We ran MACE-MPA-0 (machine-learned potential) on tetragonal Sr2Li2CoO2S2 (space group I4/mmm, tetragonal) (+1.5% axial strain along [001] at fixed cross-section) (remark: doubtful: it relaxed to a cell whose proportions differ from the given one's by over 8%) and found that its lowest optical phonon at the zone centre (negative if imaginary) is 73.45 cm⁻¹.